First-principles data

tetragonal scheelite bismuth vanadate (I4₁/a)
functional: DFT-HSE06
calculated band gap: 3.29 eV

SrBa₅SSe₃Te₂ (Cm)
functional: AM05
calculated band gap: 1.72 eV